DFT results

AsAuO₄ (space group No. 82) / r2SCAN meta-GGA / elastic constant C16: -7.3 GPa
primitive-mixed CuAu copper zinc tin sulfide, positive charge carriers (holes) / r2SCAN with spin–orbit coupling (remark: The undoped crystal's own electrons and holes change the coefficient by 10 μV/K or more up to 10¹⁸ per cm³ at 300 K, up to 10²⁰ at 600 K and up to 10²⁰ at 900 K, and the second set's often at heavier doping and lower temperature too. Those values, of which some even have their sign reversed, hang on the gap, and on giving electrons and holes the same relaxation time. r2SCAN usually makes a gap too narrow. HSE06 gives these bands a gap of 0.98 eV) / thermoelectric power (TEP) at 300 K with doping of 1e+18 per cubic centimetre: 299 μV K⁻¹ / thermoelectric power (TEP) at 300 K with doping of 1e+19 per cubic centimetre: 355 μV K⁻¹ / thermoelectric power (TEP) at 300 K with doping of 1e+20 per cubic centimetre: 185 μV K⁻¹ / thermoelectric power (TEP) at 300 K with doping of 1e+21 per cubic centimetre: 72 μV K⁻¹
SrPtGe (space group P213), electrons / HSE06 with spin–orbit coupling / thermoelectric power (TEP) at 300 K with doping of 1e+18 per cubic centimetre: 6 μV K⁻¹ / thermoelectric power (TEP) at 300 K with doping of 1e+19 per cubic centimetre: 6 μV K⁻¹ / thermoelectric power (TEP) at 300 K with doping of 1e+20 per cubic centimetre: 6 μV K⁻¹ / thermoelectric power (TEP) at 300 K with doping of 1e+21 per cubic centimetre: 6 μV K⁻¹
Ca2CuF6 (space group Cmce), at 300 K / r2SCAN meta-GGA / κL ∥ a (within one 100 nm grain): 2.5 W/m-K / phonon thermal conductivity in the b direction inside one 100 nm grain: 3.0 W/m-K / c-axis κph within one 100 nm crystallite: 3.0 W/m-K
GaGeO3 (space group P-31m), holes / HSE06 with spin–orbit coupling / thermoelectric power (TEP) at 300 K with doping of 1e+18 per cubic centimetre: 570 μV K⁻¹ / thermoelectric power (TEP) at 300 K with doping of 1e+19 per cubic centimetre: 374 μV K⁻¹ / thermoelectric power (TEP) at 300 K with doping of 1e+20 per cubic centimetre: 192 μV K⁻¹ / thermoelectric power (TEP) at 300 K with doping of 1e+21 per cubic centimetre: 82 μV K⁻¹
CuO₇P₂Pd (space group No. 15), at 300 K / r2SCAN meta-GGA / phonon frequency at which cumulative κ_lat reaches 50% of the total: 52 1/cm / phonon frequency at which cumulative κ_lat reaches 90% of the total: 167 1/cm
IK₃O (space group No. 221), at 300 K / r2SCAN+rVV10 / median phonon mean free path for heat conduction: 3.2 nm / median speed of heat-carrying phonons: 1.8 km s⁻¹ / thermal-conductivity-weighted median phonon lifetime: 2.5 ps
O₉Ti₃Y₂ (space group No. 62) / r2SCAN meta-GGA (remark: has imaginary modes) / wavenumber of the most imaginary phonon mode: -109 1/cm / highest lattice vibrational frequency: 862 1/cm / frequency of the highest longitudinal optical (LO) mode at the Γ point: 862 1/cm
kesterite copper zinc silicon selenide / r2SCAN meta-GGA / one-dimensional rms displacement of Cu atoms at 0 K: 0.053 Å / one-dimensional rms displacement of Zn atoms at 0 K: 0.049 Å / one-dimensional rms displacement of Si atoms at 0 K: 0.048 Å / one-dimensional rms displacement of Se atoms at 0 K: 0.042 Å
AlFeMgO₄ (space group No. 91), at 300 K / r2SCAN+U / phonon frequency at which cumulative κ_lat reaches 50% of the total: 82 1/cm / phonon frequency at which cumulative κ_lat reaches 90% of the total: 147 1/cm
AgCrO₈P₂ (space group No. 2), at 600 K / r2SCAN+U / median phonon mean free path for heat conduction: 7.2 nm / median speed of heat-carrying phonons: 2.8 km s⁻¹ / thermal-conductivity-weighted median phonon lifetime: 3.2 ps
AsGaPd₅ (space group No. 123), positive charge carriers (holes) / r2SCAN with spin–orbit coupling (remark: The undoped crystal's own electrons and holes change the coefficient by 10 μV/K or more up to 10²⁰ per cm³ at 300 K, up to 10²¹ at 600 K and up to 10²¹ at 900 K, and the second set's often at heavier doping and lower temperature too. Those values hang on the overlap, and on giving electrons and holes the same relaxation time. r2SCAN can close a real gap) / thermoelectric power (TEP) at 300 K with doping of 1e+18 per cubic centimetre: 3 μV K⁻¹ / thermoelectric power (TEP) at 300 K with doping of 1e+19 per cubic centimetre: 3 μV K⁻¹ / thermoelectric power (TEP) at 300 K with doping of 1e+20 per cubic centimetre: 4 μV K⁻¹ / thermoelectric power (TEP) at 300 K with doping of 1e+21 per cubic centimetre: 7 μV K⁻¹
θ-aluminium fluoride, at 300 K / r2SCAN meta-GGA / phonon frequency below which 50% of the heat is carried for a grain size of 100 nm: 108 1/cm / phonon frequency below which 90% of the heat is carried for a grain size of 100 nm: 433 1/cm
As₂Ca₂Zn (space group No. 36) / r2SCAN meta-GGA (remark: signs depend on the cell's orientation) / piezoelectric charge coefficient d15: -1.1 pC/N / piezoelectric charge coefficient d24: -11.5 pC/N / piezoelectric charge coefficient d31: -1.3 pC/N / piezoelectric charge coefficient d32: -14.2 pC/N / piezoelectric charge coefficient d33: 21.4 pC/N
As₂Ca₄Se (space group No. 227) / r2SCAN+rVV10 / heat capacity per unit mass at constant volume and 298 K: 0.426 kJ/(kg K)
Zn5TeSe4 (space group R3m), electrons / r2SCAN with spin–orbit coupling (remark: The undoped crystal's own electrons and holes change the coefficient by 10 μV/K or more up to 10¹⁸ per cm³ at 900 K, and the second set's often at heavier doping and lower temperature too. Those values hang on the gap, and on giving electrons and holes the same relaxation time. r2SCAN usually makes a gap too narrow. HSE06 gives these bands a gap of 1.17 eV) / largest ratio of power factor to scattering time at 300 K: 1.4 ×10¹⁰ W/(m K² s) / largest ratio of power factor to scattering time at 600 K: 3.8 ×10¹⁰ W/(m K² s) / largest ratio of power factor to scattering time at 900 K: 6.8 ×10¹⁰ W/(m K² s)